Computed values

calcium magnesium arsenide (CaMg5As4) in P-3m1, trigonal, +2% (0001) biaxial strain
functional: r²SCAN
volume: 23 Å³/atom

IrCu3Al3 in R3m
functional: PBEsol
volume: 14 Å³/atom

V-Mo compound V3Mo2 in R-3m, rhombohedral, uniaxially strained by -1.5% along [11-20]
functional: r²SCAN
volume: 14 Å³/atom

Li2TeCl6 in P-31m
functional: rev-vdW-DF2
volume: 23 Å³/atom